First-principles data

r2SCAN and r2SCAN+rVV10 gives beta-Hg$_{3}$K$_{2}$Ge$_{2}$S$_{8}$ (remark: signs depend on the cell's orientation) a lattice-mediated part of the Pockels coefficient r$_{61}$ of 5.75 pm/V, a lattice-mediated part of the Pockels coefficient r$_{12}$ of 3.27 pm/V, a lattice-mediated part of the Pockels coefficient r$_{43}$ of -1.64 pm/V, a lattice-mediated part of the Pockels coefficient r$_{63}$ of 0.98 pm/V, a lattice-mediated part of the Pockels coefficient r$_{41}$ of 0.74 pm/V and a lattice-mediated part of the Pockels coefficient r$_{52}$ of 0.65 pm/V.
r2SCAN and r2SCAN+rVV10 predicts that CAs$_{2}$O$_{5}$ [P1] (remark: signs depend on the cell's orientation) has a lattice-mediated part of the Pockels coefficient r$_{22}$ of 6.58 pm/V, a lattice-mediated part of the Pockels coefficient r$_{11}$ of -4.03 pm/V, a lattice-mediated part of the Pockels coefficient r$_{62}$ of -2.58 pm/V, a lattice-mediated part of the Pockels coefficient r$_{42}$ of -2.88 pm/V, a lattice-mediated part of the Pockels coefficient r$_{23}$ of -2.47 pm/V and a lattice-mediated part of the Pockels coefficient r$_{43}$ of 2.63 pm/V.
r2SCAN and r2SCAN+rVV10 gives AlScTe$_{3}$ [Ama2] (remark: signs depend on the cell's orientation) a lattice-mediated part of the Pockels coefficient r$_{33}$ of 1.00 pm/V, a lattice-mediated part of the Pockels coefficient r$_{23}$ of -1.14 pm/V, a lattice-mediated part of the Pockels coefficient r$_{51}$ of 0.05 pm/V, a lattice-mediated part of the Pockels coefficient r$_{42}$ of -0.25 pm/V and a lattice-mediated part of the Pockels coefficient r$_{13}$ of 0.88 pm/V.
r²SCAN gives Ag$_{2}$GeTeO$_{6}$ [R3] (remark: signs depend on the cell's orientation) a lattice-mediated part of the Pockels coefficient r$_{33}$ of -0.44 pm/V, a lattice-mediated part of the Pockels coefficient r$_{22}$ of 0.21 pm/V, a lattice-mediated part of the Pockels coefficient r$_{41}$ of -0.34 pm/V, a lattice-mediated part of the Pockels coefficient r$_{51}$ of 0.04 pm/V, a lattice-mediated part of the Pockels coefficient r$_{11}$ of -0.23 pm/V and a lattice-mediated part of the Pockels coefficient r$_{13}$ of -0.49 pm/V.